Calculated properties

Within rev-vdW-DF2//r²SCAN+rVV10, the reaction Al* + F* + Ga(NMe2)3(g) → Al(NMe2)* + GaF(NMe2)2(g) at a top Al atom (originally bonded to 6 F) on α-AlF3(01-12) at its sixfold site (1.92 nm² cell) (remark: not checked against measurements) is found to have a reaction energy of the ligand's uptake of 0.41 eV.

Within r²SCAN+rVV10, the band of the O-H stretch of weakly hydrogen-bonded OH bonded to Si (the lower in wavenumber of 2 such; 3 modes per cell) at the reacting site before the step O-SiMe3* + Al2Me6 → O-Al2Me5* + SiMe4 (earlier: SiMe3(NMe2) binds at O-H and loses NMe2 as HNMe2) on (101)-oriented alpha-cristobalite SiO2 with 4.9 Q3 Si-OH surface sites per nm² (cell area 1.6 nm²) is found to have a mean length of the stretching bonds of 0.968 Å, a Cartesian force constant between the bond's two atoms (along the bond) of 47.0 eV/Å² and a hydrogen-bond length from H to O of 2.31 Å.

The reaction O-InMe(dmp)* + H2O → O-In(OH)(dmp)* + CH4 (co-reactant's ligand exchange; following O-H* + InMe2(dmp) → O-InMe(dmp)* + CH4; the grafted In is bonded to one O and one OH of the surface; dmp = 3-dimethylaminopropyl) on hydroxylated wurtzite ZnO(0001), with 5.6 bridging OH per nm² (1.08 nm² cell) was studied in transition-state theory on HSE06-D3(BJ)//r²SCAN+rVV10 (remark: r2SCAN+rVV10 missed its lab check on barriers; a higher saddle may lie on the way; other bonds change too; the polar slab has an unscreened field; the reference surface relaxed to a lower form), where its log10 of the rate of crossing the barrier in s⁻¹ (from the gas at 1 Torr, per free site, 200 °C) equals -4.1, its log10 of the rate of crossing the barrier in s⁻¹ (from the gas at 1 Torr, per free site, 300 °C) equals -3.0, its log10 of the rate of crossing the barrier in s⁻¹ (from the gas at 1 Torr, per free site, 400 °C) equals -2.2, its log10 of the rate constant of crossing the barrier in s⁻¹ (from the adsorbed state, 100 °C) equals -6.9, its log10 of the rate constant of crossing the barrier in s⁻¹ (from the adsorbed state, 200 °C) equals -2.6 and its log10 of the rate constant of crossing the barrier in s⁻¹ (from the adsorbed state, 300 °C) equals 0.3.

diffusion of the Mo self-interstitial along the coincidence interface of tetragonal MoSi2(110) with N-terminated wurtzite AlN(000-1) (4:9 lattice match, 0.1° rotation, strains of -2.8% and -3.1% in AlN) was studied in RPBE (remark: the same calculation in r2SCAN missed its lab check; an idealized interface; the defect's lowest form includes an antisite, and might come apart), where its migration barrier (along [-111]) equals 2.09 eV, its migration barrier (in the plane, perpendicular to [-111]) equals 2.09 eV, its migration barrier in the easiest direction minus the bulk's equals 0.83 eV and its migration barrier in the easiest direction minus the bulk's, plus the segregation energy equals -5.67 eV.

Interstitial aluminum (Al_i) in Ni5Al3 (Cmmm, No. 65) (cell chosen so that a < b) was studied in PBEsol (remark: the same calculation in r2SCAN missed its lab check on diffusion in compounds; its lowest form is Al on Ni's site plus Ni interstitial; a lower path may exist; the path runs obliquely to this direction), where its migration barrier (along b) equals 1.52 eV and its activation energy of diffusion, formation plus migration (along b, stoichiometric crystal at 300 °C) equals 5.46 eV.

Within harmonic transition-state theory on rev-vdW-DF2, the reaction AlH(iPr-amd)* → AlH* + iPr-amd* on Al/Cu-terminated θ-CuAl2(101) (iPr-amd: N,N'-diisopropylacetamidinate) (remark: this method missed its lab check on barriers) is found to have a log10 of the forward rate constant in s⁻¹ (200 °C) of 3.2, a log10 of the forward rate constant in s⁻¹ (300 °C) of 4.7, a log10 of the forward rate constant in s⁻¹ (400 °C) of 5.7 and a log10 of the backward rate constant in s⁻¹ (300 °C, per site at unit coverages) of 8.0.

Within LAK on r²SCAN geometries, the O atom (of those within 4 Å) whose 1s level changes most at an O vacancy holding one H (charge -1; with two electrons trapped on metals) in amorphous multicomponent oxide with In, Ga and Zn cations in a mole ratio of 1:2:1 (remark: such values missed their lab check; a learned potential made the glass; some sites may ionize in a larger cell; some sites aren't minima in HSE06; some sites include a lasting rearrangement of the glass; most sites are probably less stable than at charge +1) is found to have a size of the quadrupole coupling C_Q of ¹⁷O (mean over 28 sites) of 4.03 MHz, a size of the quadrupole coupling C_Q of ¹⁷O (lowest of 28 sites) of 0.99 MHz, a size of the quadrupole coupling C_Q of ¹⁷O (highest of 28 sites) of 5.70 MHz, a scatter (1σ) of the size of the quadrupole coupling C_Q of ¹⁷O (over 28 sites) of 1.11 MHz, a size of the quadrupole coupling C_Q of ¹⁷O (mean over the 5 sites where it's bonded to 2 Ga and 1 Zn) of 4.65 MHz and a size of the quadrupole coupling C_Q of ¹⁷O (mean over the 5 sites where it's bonded to 1 In and 2 Ga) of 4.86 MHz.

ZrN (Fm-3m) (under a constant hydrostatic tension of 2 GPa, in shear on (110) along [1-10], other stresses relaxed, stress and strain counted from the hydrostatic state) was studied in r²SCAN, where its stiffness of the softest long-wavelength acoustic wave (at 10.5% shear strain) equals 85.5 GPa.

Within harmonic transition-state theory on rev-vdW-DF2, the reaction SiH3Cl* → SiH2Cl* + H* on Si-terminated CoSi2(111) precovered with 2.7 Me-amd per nm² (1.49 nm² cell, Me-amd: N,N'-dimethylacetamidinate) (remark: this method missed its lab check on clean surfaces' barriers; the layer has a lower arrangement that the search missed; any barrier to entering the layer is left out; DFT didn't follow the whole path) is found to have a log10 of the reaction probability per collision from the gas (300 °C, if the layer doesn't block it) of -1.3.

Within DD-PBE0 on HSE06 geometries, silver on the aluminum site (Ag_Al) in wurtzite aluminum nitride (P63mc, No. 186) (-1 charge state, S = 1/2, near-C3v symmetry) is found to have a net spin on all the Ag atoms of 0.32 electrons, a net spin on all the Al atoms of 0.01 electrons and a net spin on all the N atoms of 0.67 electrons.

Within harmonic transition-state theory on optB88-vdW//rev-vdW-DF2, the reaction Ir(C2H4)2(acac)* → Ir(C2H4)2* + acac* on Ir(111) precovered with 15.5 Zn per nm² (1.61 nm² cell, acac: acetylacetonate) (remark: the same calculation in rev-vdW-DF2 missed its lab check on clean surfaces' barriers; the barrier may be far too high, as the path may not begin at the reactant's lowest pose; the saddle is mainly another motion than the bond's breaking; may be too fast, as any rise to the separated fragments isn't counted) is found to have a log10 of the forward rate constant in s⁻¹ (200 °C) of 5.7, a log10 of the forward rate constant in s⁻¹ (300 °C) of 6.8, a log10 of the forward rate constant in s⁻¹ (400 °C) of 7.6 and a log10 of the reaction probability per collision from the gas (300 °C) of -2.6.

a free-standing (001) film of 6 cation layers cut from monoclinic (P21/c) ZrO2 (2×1 cell, bare, doped with 1 Nb for Zr and 1 N for O per 54 Å² cell, dopants in the outermost cation layer) was studied in r²SCAN+rVV10 (remark: not checked against measurements), where its mean effective coordination number of Nb equals 4.3, its mean bond length of Nb equals 1.930 Å, its mean Bader charge of Nb equals 2.68 e, its mean number of cations bound to N equals 4, its mean bond length of N equals 2.190 Å and its mean Bader charge of N equals -1.64 e.

heavily beryllium-doped 3C-SiC (F-43m, doping concentration 3.0×10²¹ cm⁻³, 6.25% Si-site substitution) (ordered neutral dopants, r2SCAN lattice parameters of the pristine host, site symmetry -43m) was studied in r²SCAN (remark: not checked against measurements; another form is close in energy, and other methods may prefer it), where its change from spin-orbit coupling in the Fermi level's depth in the band (undoped host with as many holes in rigid bands) equals 0.005 eV.

A complex of aluminum on the silicon site and an oxygen vacancy (Al_Si–V_O) in zircon-type ZrSiO4 (charge 0, spin 1/2, about Cs symmetry, nucleus: Zr with 7 O at 2.07 to 2.25 Å, 3.69 Å from the atom with the most spin) was studied in PBEsol on HSE06 geometries (remark: the isotropic part lacks core polarization), where its axial ⁹¹Zr hyperfine coupling b (A∥ = a + 2b) equals -10.1 MHz.

a freestanding (011)-oriented antipolar Pbca Hf0.5Zr0.5O2 thin film with a thickness of 8 cation layers (indices based on a 10.0 × 5.2 × 5.1 Å unit cell, layered Hf/Zr ordering, 6 adsorbed H2O per face, 73 Å² surface cell) was studied in one-shot HSE06 on r²SCAN+rVV10 orbitals and geometries (remark: the same calculation in r2SCAN+rVV10 missed its lab check), where its surface energy (mean of both faces, relative to the crystal and free H2O at 0 K) equals -0.07 J/m2 and its energy change from the bare film (per H2O taken up, negative if favorable) equals -1.339 eV.

An O atom (neighbours Ga at 1.91 Å (which has 4 O), In at 2.25 Å (5 O), In at 2.26 Å (5 O), In at 2.53 Å (6 O); 3.18 Å from the defect) at an O vacancy (charge +2; the missing O was bonded to 2 In and 2 Ga; nearest metals Ga at 2.3 Å, In at 2.3 Å, Ga at 2.4 Å, In at 2.6 Å and Ga at 3.4 Å) in amorphous ternary oxide containing indium and gallium in a mole ratio of 3 to 1 (1 eV broadening, energies calibrated against the measured ZnO peak) was studied in r²SCAN with half a core hole (remark: such values missed their lab check; a learned potential made the glass; includes a lasting rearrangement of the glass), where its onset of the O K-edge absorption (where the cross-section reaches 0.25 Mb) equals 531.65 eV, its centroid of the O K-edge absorption (over 528 to 548 eV) equals 537.96 eV, its peak energy of the O K-edge absorption (1st of 2 peaks) equals 533.7 eV and its peak energy of the O K-edge absorption (2nd of 2 peaks) equals 537.9 eV.

gaseous VH(OEt)3⁻ (triplet, anion of: triethoxohydridovanadium) was studied in ωB97X-D3(BJ), where its V-H distance (center to ligand) equals 1.716 Å, its V-O distance (center to ligand) equals 1.869 Å, its H-V-O angle equals 101 degrees and its O-V-O angle equals 116 degrees.

The etch step (*N)2(*NH)SiCl + HF(g) → (*N)(*NH)SiClF + *NH (HF breaking the Si-N back bond (to *N)) on (0001) face of beta-Si3N4 bearing 6.0 chlorine atoms and 6.0 NH groups per square nanometer (1.50 nm² surface cell) was studied in RPBE//r²SCAN+rVV10 (remark: not checked against measurements), where its adsorption energy before reaction (negative if bound) equals -0.02 eV, its reaction energy (from the separated reactants to the product) equals 0.39 eV and its reaction energy (from the separated reactants to the product, at the best site found) equals 0.28 eV.

An In atom (neighbours O at 2.09, 2.16 and 2.17 Å; nearest metal Zn at 3.15 Å; 2.15 Å from the defect) with the most spin in its sphere at an O vacancy with one H 3.0 Å away (charge 0; as H on metal; the missing O was bonded to 2 Ga and 1 Zn; the metals nearest to the vacant site are Zn at 2.1 Å, In at 2.1 Å, In at 2.5 Å, Ga at 3.2 Å and Ga at 3.6 Å) in amorphous multicomponent oxide with In, Ga and Zn cations in a mole ratio of 2:3:1 was studied in HSE06 on r²SCAN geometries (remark: not checked against measurements; a learned potential made the glass; this method's Ga and In couplings were 30 to 70% too small in two measured radicals; the isotropic part lacks core polarization; this form is never the stable one in HSE06), where its isotropic ¹¹⁵In hyperfine coupling equals 6098 MHz, its principal ¹¹⁵In hyperfine value (smallest in size) equals 6008 MHz, its principal ¹¹⁵In hyperfine value (middle in size) equals 6018 MHz and its principal ¹¹⁵In hyperfine value (largest in size) equals 6268 MHz.

An O atom (bonded to 3 Ga; 3.19 Å from the defect) at interstitial H (charge +1; as a hydroxyl; nearest metals Ga at 2.4 Å, Ga at 2.4 Å, Ga at 2.4 Å, Ga at 2.5 Å and Ga at 2.9 Å) in amorphous ternary oxide containing gallium and zinc in a mole ratio of 5 to 1 was studied in HSE06 on r²SCAN geometries (remark: such values missed their lab check; a learned potential made the glass), where its quadrupole coupling C_Q of ¹⁷O equals 6.20 MHz.

Br at a vacancy trap on the Ni sublattice of dinickel silicide (Pnma, No. 62) (lowest-energy of the inequivalent Ni sites, Br coordinated by 9 Ni and 1 Si, one Si shifted from its own site onto a site of Ni, vacancy formation included, Br from Br2 gas, removed Ni referenced to the pure element) was studied in RPBE on rescaled r²SCAN geometries (remark: not checked against measurements), where its solution energy (without zero-point energy) equals 5.67 eV and its solution energy (with zero-point energy from r2SCAN) equals 5.69 eV.

the protolytic elimination of HF from Mo(OH)2F4 + H2O to form Mo(OH)3F3 in the gas phase was studied in ωB97M-V//ωB97X-D3(BJ) (remark: this method missed its lab check on transition metals' reaction enthalpies), where its reaction enthalpy at 298 K equals 17.6 kJ/mol, its Gibbs energy of reaction at 100 °C and 1 bar equals 21.3 kJ/mol, its Gibbs energy of reaction at 200 °C and 1 bar equals 22.2 kJ/mol, its Gibbs energy of reaction at 300 °C and 1 bar equals 22.9 kJ/mol and its Gibbs energy of reaction at 400 °C and 1 bar equals 23.5 kJ/mol.

Within PBEsol on r²SCAN+rVV10 geometries, (001)-oriented polar orthorhombic HfO2 (space group Pca2_1) between short-circuited (110)-oriented tungsten electrodes (8 cation planes thick, bcc W strained to fit the film, abrupt single-domain model, polarization counted from cubic fluorite, with 1/2 O added and 1/2 H added for each outermost cation at its top interface, at the top electrode) (remark: the same calculation in r2SCAN+rVV10 missed its lab check; includes any change in the interface's bonding) is found to have a change in the electron barrier on polarization switching (pointing away from the electrode minus toward it) of -0.06 eV.

Rhodium on the carbon site (Rh_C) in 4H-silicon carbide (P63mc, No. 186) (4H, C(k) site, q = -1, off-center Rh, no phonon-carrier scattering, n_def = 1×10²⁰ cm⁻³) was studied in HSE06 (partly with r²SCAN force constants) + T-matrix and Boltzmann transport (remark: the same calculation in r2SCAN missed its lab check on dopants that give free carriers; the defect's scattering is probably a little low; from a small supercell, whose images affect the defect strongly), where its mean phonon-defect scattering rate (2 THz) equals 1.4 ns⁻¹, its mean phonon-defect scattering rate (3 THz) equals 14 ns⁻¹, its mean phonon-defect scattering rate (4 THz) equals 220 ns⁻¹, its mean phonon-defect scattering rate (6 THz) equals 150 ns⁻¹, its mean phonon-defect scattering rate (8 THz) equals 120 ns⁻¹ and its mean phonon-defect scattering rate (12 THz) equals 140 ns⁻¹.